crystal & symmetry & system & method & remark & result \\
\hline
orthorhombic Ca2Al2Sn2O9 & #60 & substitutional N impurity at the O site (N_O), Wyckoff position 4c at (0, 0.47, 0.25) & DD-RSH-CAM & - & (+1/0) defect level above the top of the valence band 2.87 eV; (+1/0) defect level below the bottom of the conduction band 3.79 eV; (0/-1) defect level above the top of the valence band 4.43 eV; (0/-1) defect level below the bottom of the conduction band 2.23 eV \\
orthorhombic Cd3SeS2 & #43 & Cd-site vacancy (V_Cd), Wyckoff position 16b at (0.01, 0.08, 0.5) & r2SCAN+rVV10 with HSE06 band edges & further charges may be stable & (+2/0) defect level above the top of the valence band 0.52 eV; (+2/0) defect level below the bottom of the conduction band 1.37 eV; (-1/-2) defect level above the top of the valence band 1.09 eV; (-1/-2) defect level below the bottom of the conduction band 0.80 eV \\
bixbyite indium sesquioxide & #206 & substitutional N impurity at the O site next to a substitutional Ge impurity at the In site (N_O–Ge_In) & hybrid DFT (HSE06) & - & (+3/0) defect level above the top of the valence band 1.58 eV; (+3/0) defect level below the bottom of the conduction band 1.03 eV \\
Mg4Nb2O9 & P-3c1 & Cl on O's site, site 12g at 0.03 0.35 0.92 & hybrid DFT (HSE06) & - & (+1/0) defect level above the top of the valence band 4.19 eV; (+1/0) defect level below the bottom of the conduction band 1.08 eV; (0/-1) defect level above the top of the valence band 4.48 eV; (0/-1) defect level below the bottom of the conduction band 0.79 eV \\
triclinic ordered Hf0.875Ti0.125O2 & #1 & O interstitial (O_i) & r2SCAN with HSE06 band edges & further charges may be stable & (+1/0) defect level above the top of the valence band 1.24 eV; (+1/0) defect level below the bottom of the conduction band 3.51 eV; (0/-2) defect level above the top of the valence band 1.97 eV; (0/-2) defect level below the bottom of the conduction band 2.78 eV \\
Ag6SiO4(SeO4) & I41/amd & Sr on Ag's site, site 8e at 0 0.25 0.11 & hybrid DFT (HSE06) & - & (+1/0) defect level above the top of the valence band 0.65 eV; (+1/0) defect level below the bottom of the conduction band 0.16 eV \\
orthorhombic Ba2InSbSe5 & #36 & substitutional Sn impurity at the In site (Sn_In) & r2SCAN+rVV10 with HSE06 band edges & further charges may be stable; By its imaginary polar vibration the perfect crystal would distort at 0 K, and these numbers are for the undistorted form & (+1/-1) defect level above the top of the valence band 1.08 eV; (+1/-1) defect level below the bottom of the conduction band 0.40 eV \\
orthorhombic CaNb2O4 & #57 & substitutional Cl impurity at the O site (Cl_O), Wyckoff 4d, x = 0.49, y = 0.64, z = 0.25 & DD-RSH-CAM & further charges may be stable & (+1/-1) defect level above the top of the valence band 1.08 eV; (+1/-1) defect level below the bottom of the conduction band 1.17 eV \\